PBEsol gives the (010) surface of MgZnS2 in Pmc21 (13.5 Å film) a valence band maximum below the vacuum level of 6.1 eV.
r2SCAN+D4 predicts that the (11$\bar{2}$0) facet of dilithium peroxide (LiO) in P$\bar{6}$m2 (film 7.8 angstroms in thickness) has a valence band maximum below the vacuum level of 4.1 eV.
PBEsol predicts that the (110) facet of MgHfNi$_2$Bi$_2$ in I$\bar{4}$2d (film 4.4 angstroms in thickness) has a valence band maximum below the vacuum level of 4.0 eV.
r²SCAN gives the (110) facet of cobaltous chromate (CoCrO$_4$) in Cmcm (film 13.4 angstroms in thickness) (remark: doubtful: the cell isn't fully relaxed) a valence band maximum below the vacuum level of 5.1 eV.